Relaxed structures from a DFT study of these cases:
- N on Si's site with added H near the interface of nitrided SiO2 on Si(001)
- N on Si's site near the interface of nitrided SiO2 on Si(001)

They can include metastable forms and reference structures, such as a clean host or a free molecule. Learned potentials proposed many of the starting structures, and made any amorphous part.

A periodic cell (H6N10O79Si168, charge -2), relaxed in r2SCAN:
263
Lattice="12.1738 0 0 0 12.1738 0 0.1774 0.0424 29.7856" pbc="T T T"
O 0.748 5.794 0.142
O 4.863 9.892 0.151
O 7.218 2.624 0.298
Si 1.62 0.317 0.386
Si 10.705 11.747 0.357
Si 8.766 3.078 0.585
O 1.293 3.416 0.627
Si 4.026 5.411 0.574
Si 10.761 7.908 0.61
Si 6.362 10.388 0.632
Si 5.79 1.94 0.686
Si 8.487 7.036 0.75
Si 3.426 9.319 0.733
Si 0.065 6.377 1.573
Si 9.792 1.286 1.752
Si 1.412 2.234 1.762
Si 10.938 9.9 1.821
Si 4.849 3.688 1.917
Si 8.616 5.008 1.901
Si 3.757 7.334 1.881
Si 7.333 8.671 1.941
Si 6.111 0.061 2.021
Si 2.421 10.966 1.984
Si 11.645 1.881 3.111
Si 10.557 5.525 3.116
Si 1.833 6.819 3.123
Si 8.032 0.646 3.24
Si 6.728 4.368 3.198
Si 3.071 3 3.27
Si 5.528 7.967 3.283
Si 9.165 9.316 3.265
Si 0.589 10.344 3.259
Si 4.239 11.671 3.323
Si 0.03 0.068 4.547
Si 7.357 2.518 4.524
Si 11.042 3.708 4.512
Si 2.444 4.949 4.46
Si 9.866 7.399 4.515
Si 6.136 6.143 4.622
Si 1.246 8.557 4.615
Si 4.856 9.802 4.631
Si 3.686 1.268 4.72
Si 8.585 11.054 4.695
Si 9.177 3.156 5.859
Si 0.666 4.373 5.863
Si 4.262 5.518 5.905
Si 8.008 6.772 5.893
Si 1.817 0.654 5.996
Si 5.574 1.885 5.967
Si 11.62 8.033 6.007
Si 3.022 9.203 6.023
Si 6.717 10.408 5.96
Si 10.433 11.663 6.006
Si 9.755 1.356 7.234
Si 1.267 2.58 7.223
Si 6.155 0.045 7.326
Si 4.903 3.702 7.297
Si 8.578 4.951 7.26
Si 0.045 6.157 7.28
Si 3.685 7.334 7.298
Si 7.363 8.565 7.274
Si 11.077 9.883 7.433
Si 2.376 11.024 7.445
Si 11.544 2.146 8.495
Si 8.013 0.65 8.644
Si 6.748 4.314 8.627
Si 10.378 5.614 8.625
Si 5.541 7.923 8.634
Si 9.185 9.19 8.632
Si 3.072 3.054 8.654
Si 1.875 6.699 8.662
Si 4.315 11.577 8.653
Si 0.642 10.471 9.03
H 11.952 1.027 9.357
Si 3.525 1.149 9.993
Si 7.317 2.452 9.972
Si 10.964 3.824 9.982
Si 2.497 4.884 10.034
Si 6.155 6.119 10.028
Si 9.796 7.393 10.031
Si 4.965 9.746 10.01
Si 8.763 11.027 10.005
Si 1.306 8.475 10.084
N 0.267 11.561 10.453
Si 1.628 0.3 11.264
Si 5.443 1.788 11.282
Si 9.184 3.059 11.302
Si 6.861 10.351 11.315
Si 10.801 11.492 11.25
Si 0.657 4.234 11.36
Si 4.335 5.504 11.404
Si 7.995 6.7 11.394
Si 11.638 7.875 11.436
Si 3.152 9.082 11.42
Si 9.978 1.19 12.501
Si 1.245 2.29 12.588
Si 6.121 12.151 12.61
Si 4.981 3.624 12.661
Si 8.604 4.839 12.731
Si 7.375 8.529 12.737
Si 12.235 6.027 12.77
Si 3.741 7.302 12.843
Si 11.047 9.721 12.783
Si 2.449 10.865 12.778
Si 8.063 0.601 13.756
Si 3.152 2.959 13.931
Si 11.657 1.786 14.044
Si 4.309 11.521 14.027
Si 6.781 4.203 14.083
Si 10.427 5.376 14.132
Si 9.189 9.148 14.095
Si 1.845 6.681 14.155
Si 5.6 7.937 14.193
Si 0.647 10.294 14.233
Si 7.487 2.305 15.28
Si 2.539 4.76 15.33
Si 8.564 11.105 15.284
Si 3.776 1.193 15.352
Si 9.806 7.255 15.378
Si 11.07 3.536 15.498
Si 6.186 5.992 15.485
Si 4.976 9.841 15.545
Si 12.217 12.191 15.527
Si 1.204 8.461 15.619
Si 5.806 1.261 16.548
Si 1.897 0.886 16.73
Si 9.396 2.377 16.659
Si 0.908 3.825 16.704
Si 4.188 5.761 16.703
Si 7.943 6.931 16.714
Si 6.641 11.197 16.662
Si 10.142 12.157 16.681
Si 3.212 8.836 16.803
Si 11.391 8.034 16.892
O 3.73 7.299 17.043
O 7.247 8.441 17.015
H 10.812 9.404 16.974
O 1.426 2.369 17.299
H 5.67 1.858 17.905
O 0.756 4.852 17.971
O 2.368 12.123 18.005
O 9.016 3.186 18.094
O 4.24 5.116 18.216
N 9.987 11.324 18.242
N 7.212 10.778 18.337
O 0.443 10.454 18.388
Si 7.064 9.075 18.509
N 3.034 9.45 18.452
Si 1.988 10.768 18.809
Si 8.431 6.66 19.008
O 5.6 8.71 19.058
Si 8.495 11.638 19.084
Si 11.213 7.442 19.235
Si 11.222 10.559 19.202
O 8.212 1.065 19.303
O 8.165 8.257 19.403
Si 8.394 2.67 19.498
Si 0.862 5.196 19.541
O 7.167 5.825 19.566
Si 4.096 8.71 19.615
Si 3.829 5.558 19.725
N 9.968 6.18 19.676
O 0.447 6.763 19.735
O 6.923 3.263 19.897
O 3.741 7.161 19.951
O 2.361 4.955 20.093
N 10.994 8.998 20.055
O 11.902 4.32 20.305
O 1.994 11.016 20.41
O 11.357 11.683 20.393
Si 6.564 4.708 20.551
O 8.776 11.122 20.606
Si 10.38 4.778 20.698
O 4.965 4.894 20.68
N 9.408 3.278 20.791
O 4.062 9.591 20.987
Si 10.098 11.653 21.416
Si 2.938 10.563 21.639
Si 10.757 9.001 21.787
O 7.342 4.965 21.957
O 9.829 0.876 22.09
O 10.488 5.322 22.247
Si 9.322 2.384 22.304
O 9.45 8.174 22.255
O 3.494 11.934 22.294
O 10.498 10.481 22.429
O 12.058 8.466 22.599
O 2.179 9.713 22.773
O 7.861 2.232 23.036
O 5.85 0.518 23.077
O 10.396 2.99 23.338
Si 7.051 5.644 23.394
Si 10.988 4.476 23.539
O 5.45 5.557 23.47
O 7.452 7.208 23.54
Si 4.314 0.32 23.556
O 0.423 4.441 23.62
Si 0.957 9.119 23.625
Si 8.762 8.157 23.732
Si 6.992 1.23 23.988
O 2.896 5.262 24.002
O 3.853 1.772 24.152
O 8.409 9.641 24.317
O 7.912 0.062 24.57
O 7.78 4.78 24.556
Si 4.372 5.447 24.637
O 1.437 7.933 24.61
O 0.376 10.298 24.555
Si 1.577 4.657 24.721
H 9.675 7.517 24.67
O 4.167 11.399 24.74
O 10.364 5.025 24.92
O 10.292 11.465 25.074
O 6.185 1.964 25.227
Si 8.742 10.996 25.165
Si 4.626 2.465 25.436
O 4.667 4.089 25.471
O 4.51 6.801 25.511
O 1.898 3.314 25.55
Si 8.966 4.641 25.661
Si 11.666 10.937 25.735
O 1.099 5.67 25.862
O 5.365 9.401 25.899
Si 0.898 7.243 25.973
O 11.5 7.449 26.232
Si 4.363 10.666 26.153
O 9.04 3.145 26.27
Si 5.261 7.874 26.473
O 0.352 12.071 26.49
O 2.98 10.013 26.71
O 8.379 10.777 26.72
O 6.739 7.36 26.79
N 3.78 2.063 26.901
O 8.713 5.661 26.865
O 11.256 9.889 26.884
Si 2.295 2.955 27.087
O 1.698 7.795 27.247
O 9.21 8.207 27.231
O 4.854 11.767 27.249
Si 10.807 8.418 27.325
O 10.796 1.506 27.468
Si 8.144 7.025 27.498
Si 9.391 2.276 27.609
O 1.149 2.041 27.718
Si 2.867 8.76 27.748
Si 12.242 0.861 27.771
O 4.294 7.972 27.77
N 8.231 1.056 27.868
H 7.266 1.361 27.869
Si 4.216 0.866 28.061
O 2.341 4.268 28.055
Si 8.454 11.559 28.144
O 9.539 3.326 28.848
O 11.336 8.123 28.801
O 9.883 11.349 28.897
O 2.945 0.439 28.966
O 5.357 1.498 29.016
O 7.309 10.857 29.041
O 7.926 6.838 29.069
H 5.106 5.64 29.19
O 2.564 9.227 29.244
N 0.216 0.133 29.348
Si 2.091 4.726 29.621

A periodic cell (H6N10O79Si168, charge -1, net moment 1 μB), relaxed in r2SCAN:
263
Lattice="12.1738 0 0 0 12.1738 0 0.1774 0.0424 29.7856" pbc="T T T"
O 0.732 5.794 0.144
O 4.854 9.889 0.161
O 7.207 2.622 0.313
Si 10.692 11.747 0.349
Si 1.608 0.317 0.382
Si 8.757 3.078 0.579
O 1.281 3.426 0.641
Si 4.013 5.414 0.57
Si 10.749 7.914 0.609
Si 6.352 10.39 0.628
Si 5.776 1.939 0.683
Si 8.471 7.034 0.746
Si 3.412 9.316 0.729
Si 0.057 6.382 1.571
Si 9.782 1.285 1.749
Si 1.402 2.234 1.761
Si 10.93 9.905 1.825
Si 4.834 3.689 1.91
Si 8.604 5.007 1.901
Si 3.746 7.334 1.882
Si 7.323 8.673 1.94
Si 6.098 0.06 2.022
Si 2.409 10.966 1.981
Si 11.634 1.878 3.112
Si 10.548 5.517 3.115
Si 1.825 6.819 3.125
Si 8.021 0.645 3.238
Si 6.713 4.367 3.193
Si 3.063 2.998 3.271
Si 5.517 7.966 3.284
Si 9.154 9.32 3.266
Si 0.582 10.344 3.261
Si 4.226 11.671 3.322
Si 7.344 2.518 4.519
Si 11.036 3.703 4.511
Si 2.432 4.946 4.463
Si 9.86 7.4 4.509
Si 12.196 0.065 4.55
Si 6.128 6.14 4.616
Si 1.239 8.557 4.615
Si 4.846 9.804 4.632
Si 3.679 1.267 4.72
Si 8.576 11.056 4.693
Si 9.164 3.154 5.851
Si 0.655 4.371 5.866
Si 4.253 5.517 5.9
Si 8.003 6.767 5.883
Si 1.809 0.655 5.996
Si 5.566 1.883 5.965
Si 11.614 8.033 6.004
Si 3.014 9.203 6.023
Si 6.709 10.408 5.958
Si 10.426 11.662 6.003
Si 9.744 1.357 7.228
Si 1.256 2.578 7.226
Si 6.148 0.044 7.327
Si 4.894 3.702 7.295
Si 8.572 4.949 7.259
Si 12.21 6.158 7.28
Si 3.678 7.331 7.297
Si 7.36 8.563 7.27
Si 11.068 9.883 7.433
Si 2.37 11.026 7.443
Si 11.531 2.139 8.492
Si 8.006 0.649 8.643
Si 6.74 4.314 8.626
Si 10.371 5.61 8.627
Si 5.537 7.919 8.631
Si 9.177 9.188 8.635
Si 3.062 3.052 8.653
Si 1.869 6.698 8.66
Si 4.309 11.576 8.652
Si 0.635 10.467 9.028
H 11.925 1.008 9.347
Si 3.521 1.148 9.99
Si 7.31 2.45 9.967
Si 10.959 3.819 9.978
Si 2.49 4.882 10.033
Si 6.149 6.117 10.027
Si 9.788 7.389 10.029
Si 4.961 9.743 10.005
Si 8.754 11.026 10.002
Si 1.3 8.473 10.084
N 0.265 11.557 10.448
Si 10.799 11.487 11.246
Si 1.625 0.296 11.263
Si 5.436 1.788 11.279
Si 9.178 3.057 11.299
Si 6.851 10.35 11.314
Si 0.651 4.232 11.358
Si 4.327 5.502 11.403
Si 7.988 6.7 11.393
Si 11.631 7.872 11.433
Si 3.148 9.077 11.418
Si 9.973 1.186 12.496
Si 1.239 2.287 12.585
Si 6.112 12.15 12.61
Si 4.974 3.622 12.66
Si 8.596 4.836 12.731
Si 7.367 8.529 12.739
Si 12.227 6.024 12.768
Si 3.735 7.301 12.842
Si 11.041 9.717 12.782
Si 2.445 10.862 12.774
Si 8.057 0.596 13.749
Si 3.143 2.956 13.925
Si 11.652 1.782 14.039
Si 4.303 11.517 14.025
Si 6.776 4.202 14.082
Si 10.419 5.373 14.13
Si 9.182 9.145 14.095
Si 1.838 6.68 14.15
Si 5.593 7.935 14.194
Si 0.642 10.289 14.226
Si 3.768 1.191 15.348
Si 7.481 2.3 15.272
Si 2.53 4.757 15.325
Si 8.555 11.102 15.278
Si 9.8 7.251 15.377
Si 11.061 3.531 15.493
Si 6.182 5.99 15.486
Si 4.971 9.838 15.545
Si 12.208 12.185 15.522
Si 1.196 8.459 15.617
Si 5.8 1.259 16.542
Si 1.888 0.88 16.727
Si 9.385 2.373 16.658
Si 0.9 3.823 16.702
Si 4.181 5.755 16.702
Si 7.938 6.928 16.717
Si 6.636 11.194 16.66
Si 10.135 12.147 16.681
Si 3.203 8.833 16.803
Si 11.385 8.032 16.89
O 3.721 7.295 17.023
O 7.245 8.441 17.009
H 10.808 9.404 16.95
O 1.416 2.364 17.287
H 5.669 1.863 17.896
O 0.748 4.851 17.963
O 2.36 12.111 17.994
O 9.01 3.182 18.088
O 4.229 5.111 18.211
N 9.978 11.316 18.237
N 7.203 10.775 18.33
N 3.024 9.443 18.448
O 0.432 10.45 18.384
Si 7.055 9.072 18.505
Si 1.977 10.761 18.809
Si 8.422 6.658 19.012
O 5.588 8.708 19.045
Si 8.486 11.636 19.082
Si 11.204 7.441 19.238
Si 11.213 10.556 19.204
O 8.204 1.064 19.29
O 8.155 8.257 19.4
Si 8.386 2.668 19.496
Si 0.852 5.193 19.536
O 7.157 5.822 19.561
Si 4.088 8.706 19.615
Si 3.82 5.553 19.723
N 9.959 6.18 19.672
O 0.44 6.761 19.727
O 6.914 3.261 19.888
O 3.733 7.157 19.943
O 2.351 4.95 20.086
N 10.984 8.996 20.055
O 11.891 4.317 20.294
O 1.985 11.011 20.407
O 11.345 11.683 20.389
Si 6.555 4.704 20.549
O 8.766 11.119 20.602
Si 10.371 4.774 20.695
O 4.955 4.888 20.675
N 9.399 3.276 20.787
O 4.053 9.589 20.983
Si 10.087 11.653 21.415
Si 2.929 10.56 21.639
Si 10.746 8.999 21.79
O 7.332 4.963 21.953
O 9.814 0.875 22.086
O 10.482 5.32 22.241
Si 9.309 2.383 22.304
O 9.439 8.172 22.254
O 3.484 11.93 22.293
O 10.487 10.481 22.427
O 12.048 8.465 22.599
O 2.17 9.707 22.77
O 7.847 2.233 23.033
O 5.838 0.515 23.077
O 10.383 2.99 23.335
Si 7.038 5.642 23.391
Si 10.979 4.474 23.536
O 5.438 5.551 23.467
O 7.437 7.207 23.536
Si 4.302 0.319 23.556
O 0.414 4.437 23.619
Si 0.948 9.116 23.625
Si 8.747 8.155 23.73
Si 6.98 1.229 23.986
O 2.885 5.259 24.004
O 3.841 1.771 24.153
O 8.397 9.639 24.315
O 7.904 0.064 24.568
O 7.768 4.78 24.554
Si 4.361 5.444 24.637
O 1.425 7.931 24.613
O 0.368 10.297 24.554
Si 1.565 4.653 24.721
H 9.658 7.515 24.671
O 4.153 11.4 24.742
O 10.354 5.026 24.916
O 10.281 11.46 25.077
O 6.175 1.962 25.229
Si 8.73 10.994 25.16
Si 4.617 2.464 25.434
O 4.656 4.088 25.474
O 4.502 6.798 25.51
O 1.884 3.311 25.553
Si 8.956 4.643 25.655
Si 11.657 10.934 25.734
O 1.086 5.665 25.863
O 5.352 9.4 25.9
Si 0.885 7.238 25.973
O 11.487 7.444 26.237
Si 4.349 10.664 26.152
O 9.031 3.147 26.268
Si 5.25 7.872 26.472
O 0.341 12.071 26.49
O 2.966 10.012 26.712
O 8.364 10.777 26.717
O 6.727 7.362 26.796
N 3.77 2.062 26.902
O 8.705 5.663 26.862
O 11.252 9.889 26.889
Si 2.286 2.952 27.086
O 1.684 7.79 27.25
O 9.2 8.21 27.241
Si 10.797 8.418 27.324
O 4.841 11.763 27.253
O 10.787 1.509 27.477
Si 8.135 7.024 27.495
Si 9.381 2.279 27.604
O 1.144 2.038 27.729
Si 2.854 8.756 27.744
Si 12.232 0.861 27.769
H 7.255 1.359 27.841
O 4.282 7.97 27.77
N 8.222 1.059 27.869
Si 4.205 0.864 28.058
O 2.329 4.265 28.058
Si 8.441 11.56 28.137
O 9.526 3.33 28.847
O 11.323 8.124 28.805
O 9.868 11.346 28.898
O 2.938 0.438 28.974
O 5.346 1.494 29.018
O 7.298 10.86 29.042
O 7.919 6.831 29.068
H 5.098 5.646 29.191
O 2.551 9.222 29.244
N 0.205 0.131 29.35
Si 2.077 4.727 29.618

A periodic cell (H6N10O79Si168, charge -1, net moment 1 μB), relaxed in r2SCAN:
263
Lattice="12.1738 0 0 0 12.1738 0 0.1774 0.0424 29.7856" pbc="T T T"
O 0.743 5.807 0.159
O 4.861 9.896 0.166
O 7.219 2.63 0.319
Si 10.699 11.759 0.35
Si 1.615 0.329 0.387
Si 8.769 3.089 0.578
Si 4.025 5.427 0.578
Si 10.761 7.926 0.616
Si 6.358 10.41 0.626
Si 5.784 1.951 0.682
O 1.285 3.44 0.651
Si 3.418 9.326 0.733
Si 8.477 7.044 0.755
Si 0.07 6.394 1.585
Si 9.796 1.298 1.751
Si 1.41 2.246 1.77
Si 10.953 9.919 1.827
Si 4.848 3.7 1.916
Si 8.617 5.014 1.908
Si 3.753 7.347 1.891
Si 7.338 8.7 1.936
Si 6.103 0.075 2.026
Si 2.42 10.979 1.985
Si 11.646 1.881 3.126
Si 10.563 5.502 3.128
Si 1.838 6.831 3.146
Si 8.031 0.658 3.236
Si 6.732 4.369 3.202
Si 3.075 3.012 3.275
Si 5.53 7.996 3.281
Si 9.175 9.336 3.263
Si 0.598 10.358 3.274
Si 4.233 11.693 3.328
Si 7.382 2.526 4.539
Si 11.058 3.698 4.539
Si 2.43 4.949 4.481
Si 9.876 7.404 4.499
Si 0.04 0.073 4.573
Si 6.152 6.167 4.59
Si 1.255 8.577 4.633
Si 4.85 9.829 4.644
Si 3.687 1.286 4.726
Si 8.605 11.074 4.681
Si 9.211 3.11 5.901
Si 0.676 4.336 5.909
Si 4.279 5.563 5.862
Si 8.025 6.762 5.873
Si 6.741 10.416 5.936
Si 1.823 0.688 6.017
Si 5.582 1.903 5.954
Si 11.624 8.021 5.999
Si 10.433 11.682 6.014
Si 3.017 9.243 6.056
Si 4.933 3.761 7.247
Si 6.184 0.056 7.298
Si 9.88 1.361 7.33
Si 1.204 2.541 7.316
Si 8.607 4.946 7.257
Si 0.044 6.146 7.282
Si 3.679 7.347 7.294
Si 7.362 8.562 7.255
Si 11.035 9.867 7.407
Si 2.346 11.073 7.485
Si 8.038 0.66 8.625
Si 3.104 3.144 8.575
Si 6.768 4.331 8.618
Si 10.403 5.56 8.643
Si 5.535 7.934 8.626
Si 9.163 9.166 8.638
Si 4.355 11.595 8.621
Si 11.69 1.823 8.742
Si 1.871 6.709 8.658
Si 0.541 10.457 9.018
Si 3.97 1.379 9.787
Si 11.055 3.722 9.909
Si 7.434 2.49 9.957
Si 2.516 4.9 10.03
Si 6.162 6.131 10.017
Si 9.791 7.359 10.019
Si 4.926 9.754 10.003
Si 8.651 10.998 9.983
Si 1.264 8.482 10.069
H 2.372 0.535 10.237
N 12.21 11.44 10.452
Si 1.306 0.199 11.28
Si 5.621 1.869 11.297
Si 9.279 3.087 11.282
Si 0.67 4.231 11.332
Si 6.792 10.342 11.322
Si 10.617 11.42 11.258
Si 4.344 5.52 11.395
Si 7.99 6.704 11.39
Si 11.611 7.866 11.433
Si 3.107 9.081 11.402
Si 9.938 1.176 12.491
Si 1.221 2.275 12.545
Si 6.091 12.157 12.612
Si 4.984 3.647 12.665
Si 8.603 4.833 12.716
Si 12.222 6.011 12.748
Si 7.345 8.526 12.74
Si 3.72 7.311 12.829
Si 10.98 9.686 12.801
Si 2.365 10.853 12.752
Si 8.033 0.595 13.757
Si 3.128 2.938 13.886
Si 11.642 1.762 14.016
Si 4.242 11.526 13.988
Si 6.783 4.214 14.083
Si 10.416 5.367 14.121
Si 1.825 6.673 14.134
Si 9.145 9.12 14.123
Si 5.571 7.939 14.188
Si 0.598 10.265 14.224
Si 3.746 1.192 15.33
Si 7.462 2.303 15.273
Si 2.521 4.744 15.297
Si 8.537 11.099 15.28
Si 9.783 7.226 15.387
Si 11.049 3.515 15.472
Si 6.171 5.998 15.482
Si 4.942 9.849 15.519
Si 12.191 12.174 15.513
Si 1.174 8.444 15.612
Si 5.775 1.263 16.533
Si 1.871 0.875 16.712
Si 9.372 2.37 16.651
Si 0.889 3.818 16.682
Si 4.165 5.751 16.686
Si 7.92 6.927 16.724
Si 6.615 11.2 16.653
Si 10.12 12.141 16.677
Si 3.185 8.831 16.79
Si 11.368 8.026 16.889
H 10.8 9.402 16.939
O 3.707 7.292 17.002
O 7.247 8.452 17.001
O 1.398 2.358 17.273
H 5.629 1.862 17.888
O 0.741 4.852 17.94
O 2.35 12.106 17.976
O 9.009 3.183 18.084
O 4.215 5.11 18.198
N 9.963 11.313 18.235
N 7.183 10.783 18.327
N 3.01 9.439 18.437
O 0.42 10.451 18.382
Si 7.043 9.079 18.497
Si 1.967 10.76 18.799
Si 8.404 6.667 19.017
O 5.575 8.704 19.027
Si 8.471 11.639 19.078
Si 11.189 7.443 19.235
Si 11.201 10.556 19.202
O 8.193 1.068 19.285
O 8.142 8.267 19.399
Si 8.379 2.672 19.49
Si 0.84 5.191 19.515
O 7.138 5.836 19.573
Si 4.076 8.703 19.602
Si 3.807 5.55 19.711
N 9.943 6.184 19.672
O 0.426 6.759 19.714
O 6.908 3.269 19.878
O 3.722 7.154 19.931
O 2.337 4.948 20.069
N 10.976 8.997 20.055
O 11.877 4.314 20.271
O 1.984 11.018 20.397
O 11.334 11.685 20.385
Si 6.541 4.706 20.548
O 8.753 11.125 20.599
Si 10.363 4.776 20.686
O 4.939 4.883 20.666
N 9.389 3.279 20.783
O 4.044 9.586 20.971
Si 10.076 11.656 21.411
Si 2.925 10.562 21.629
Si 10.741 9.003 21.79
O 7.318 4.959 21.955
O 9.808 0.88 22.082
O 10.487 5.322 22.231
Si 9.303 2.388 22.3
O 9.435 8.175 22.257
O 3.486 11.928 22.289
O 10.476 10.486 22.425
O 12.042 8.473 22.603
O 2.164 9.714 22.763
O 7.842 2.236 23.032
O 5.838 0.513 23.081
O 10.378 2.995 23.331
Si 7.031 5.647 23.389
Si 10.978 4.478 23.53
O 5.43 5.564 23.466
O 7.434 7.211 23.534
Si 4.3 0.318 23.555
O 0.412 4.439 23.62
Si 0.946 9.124 23.625
Si 8.743 8.16 23.732
Si 6.979 1.231 23.986
O 2.88 5.272 24.01
O 3.84 1.77 24.153
O 8.395 9.644 24.318
O 7.908 0.071 24.569
O 7.761 4.787 24.555
Si 4.359 5.453 24.639
O 1.426 7.938 24.613
O 0.371 10.303 24.559
Si 1.561 4.662 24.724
H 9.652 7.519 24.676
O 4.148 11.401 24.742
O 10.349 5.038 24.905
O 10.285 11.462 25.08
O 6.174 1.965 25.228
Si 8.732 11 25.161
Si 4.616 2.468 25.431
O 4.655 4.091 25.467
O 4.506 6.801 25.52
O 1.886 3.323 25.559
Si 8.956 4.654 25.65
Si 11.662 10.941 25.74
O 1.078 5.674 25.865
O 5.351 9.406 25.906
Si 0.885 7.248 25.974
O 11.487 7.458 26.237
Si 4.348 10.67 26.155
O 9.037 3.16 26.266
Si 5.25 7.879 26.48
O 0.345 12.081 26.492
O 2.966 10.02 26.719
O 8.369 10.787 26.72
O 6.728 7.373 26.811
N 3.773 2.072 26.904
O 8.708 5.677 26.857
O 11.26 9.9 26.901
Si 2.29 2.965 27.091
O 9.202 8.223 27.248
O 1.684 7.798 27.251
Si 10.8 8.428 27.33
O 4.841 11.772 27.253
O 10.793 1.52 27.48
Si 8.14 7.034 27.499
Si 9.388 2.293 27.602
O 1.148 2.05 27.733
Si 2.853 8.763 27.75
Si 12.239 0.872 27.771
H 7.263 1.373 27.837
O 4.281 7.977 27.777
N 8.23 1.073 27.866
Si 4.211 0.876 28.06
O 2.334 4.276 28.067
Si 8.445 11.575 28.137
O 9.532 3.345 28.844
O 11.327 8.12 28.809
O 9.87 11.355 28.903
O 2.946 0.454 28.981
O 5.356 1.506 29.015
O 7.295 10.886 29.038
O 7.936 6.832 29.073
H 5.104 5.667 29.197
O 2.553 9.229 29.251
N 0.213 0.142 29.352
Si 2.087 4.738 29.628
